Calculations on Y replacing Ba in Ba3 N1 in P6₃/mcm (1-in-18 replacement) with GGA-PBEsol yield a lattice parameter a of 7.453 Å, a length of lattice vector c of 6.854 Å, an avg. dopant–NN distance (2 neighbors) of 2.177 Å and a relative change in volume per atom of -2.907 %.

With GGA-PBE, we obtain for the (110) surface of AgCuAl2 in P4mm (7.9 Å film) (remark: doubtful: it includes the strain energy of another functional's geometry) a surface energy per unit area of 0.96 J/m².

Calculations on a (100)-oriented S2 Sc2 Se1 surface in I-4m2 (7.6-Å-thick slab) with LDA yield a mean NN distance of 2.455 Å, a film thickness (nucleus to nucleus) of 6.181 Å and a minimum atomic pair distance r_min of 2.312 Å.

With GGA-PBEsol, we obtain for a neutral Mo vacancy in Mo3Al2C in P4132 (24-atom cell) an average displacement of first-nearest-neighbor atoms away from the defect site of -0.073 Å and a maximum host-atom displacement of 0.148 Å.

Calculations on KNaBi8O12I2 in Immm with GGA-PBEsol yield a cell volume per atom of 25.0 Å^3/atom.

Calculations on a (101)-oriented copper(II) oxide surface in P4₂/mmc (10.3-Å-thick slab) with GGA-PBE yield a mean NN distance of 1.910 Å, a film thickness (nucleus to nucleus) of 8.809 Å and a minimum atomic pair distance r_min of 1.856 Å.

Calculations on a (11-20)-oriented ferroelectric LN surface in R3c (7.7-Å-thick slab) with HSE06@PBE yield a calculated min. direct gap of 4.825 eV. As measured, bulk LiNbO3 (R3c) has a smallest direct gap of 4.3 eV (single crystal, 298 K, direct transition).

With LDA, we obtain for P replacing S (site 5 of 6) in ordered MoS₁.₅Se₀.₂₅Te₀.₂₅ in P3m1 (1-in-18 replacement) (remark: doubtful) a net spin magnetization integrated over the cell of 0.013 Bohr magnetons and a largest local magnetic moment (spin contribution) of 0.004 Bohr magnetons.

Calculations on a (110)-oriented zircon-type scandium arsenate surface in I4₁/amd (7.2-Å-thick slab) with GGA-PBE yield an ionization potential of 7.81 eV.

Calculations on ordered Mg₀.₂₅Zn₀.₇₅O in Cm with GGA-PBE yield a cell volume per atom of 12.3 Å^3/atom.

Calculations on a 2D sheet of 1T-hafnium disulphide (1 layer thick) with rev-vdW-DF2 yield an electron affinity (EA) of 5.29 eV.

Calculations on a (010)-oriented ordered Hf₀.₅Ti₀.₅Si surface in Pmn2₁ (19.9-Å-thick slab) with GGA-PBE yield a DOS near EF (about ±0.2 eV) of 0.441 states/eV per atom.

Calculations on a neutral O vacancy (site 1 of 4) in Ba2 Hf7 O16 in R-3 (25-atom supercell) with GGA-PBEsol yield an average displacement of first-nearest-neighbor atoms away from the defect site of -0.051 Å and a maximum host-atom displacement of 0.081 Å.

With PET-OMAD-S (machine-learned potential), we obtain for a (100)-oriented Al3 Cu4 surface in C2/m (8.4-Å-thick slab) a surface energy per unit area of 1.60 J/m².

Calculations on a neutral N vacancy (next to 1 Ga and 3 In) in ordered In₀.₃₇₅Ga₀.₂₅Al₀.₃₇₅N in P3m1 (48-atom supercell) with GGA-PBE (remark: doubtful) yield a net spin magnetization integrated over the cell of 0.440 Bohr magnetons and a largest local magnetic moment (spin contribution) of 0.048 Bohr magnetons.

Calculations on a 2D sheet of Mo1 Re1 S4 in C2/m (3L) with PBE+D3(BJ) yield a calculated VBM–CBM gap of 0.00 eV.

With GGA-PBEsol, we obtain for B replacing C in C1 O4 Si1 in P2₁ (1-in-4 replacement) a lattice parameter a of 4.536 Å, a unit-cell parameter b of 4.370 Å, a length of lattice vector c of 6.199 Å, an avg. dopant–NN distance (4 neighbors) of 1.474 Å and a relative change in volume per atom of 3.507 %.

Calculations on a neutral N vacancy (site 6 of 6) in ordered Ga₀.₅Al₀.₅N in P3m1 (48-atom cell, chemical potentials of the pure elements) with GGA-PBEsol yield a ΔEf of 5.74 eV.

Calculations on a (11-20)-oriented Au1 Cu1 Sn2 surface in P-3m1 (4.3-Å-thick slab) with GGA-PBE yield an E_vac − EF of 4.40 eV.

Calculations on In replacing Al in ordered Ga₀.₇₅Al₀.₂₅P₀.₇₅As₀.₂₅ in Amm2 (1-in-4 replacement) with GGA-PBE yield a lattice parameter a of 3.954 Å, a unit-cell parameter b of 7.912 Å, a length of lattice vector c of 11.18 Å, an avg. dopant–NN distance (4 neighbors) of 2.555 Å and a relative change in volume per atom of 1.554 %.

Calculations on Au3Bi in Pmmn with LDA yield a DOS near EF (about ±0.2 eV) of 0.445 states/eV per atom.

Calculations on Br replacing Se (site 1 of 2) in ordered In₀.₂₅Ga₀.₇₅Se₀.₅S₀.₅ in P3m1 (12.5% Br substitution) with r2SCAN+D3(BJ) (remark: doubtful: the moment doesn't fit the electron count, so bands are partly filled on this k-mesh) yield a net spin magnetization integrated over the cell of 0.703 Bohr magnetons and a largest local magnetic moment (spin contribution) of 0.060 Bohr magnetons.

Calculations on the (110) surface of B2 AuMg in Pm-3m (18.4 Å film) with PBE+D3 (remark: doubtful: it includes the strain energy of another functional's geometry) yield a surface energy per unit area of 1.54 J/m².

Calculations on Ag3PdZn4 in R-3m with GGA-PBEsol yield a cell volume per atom of 15.0 Å^3/atom.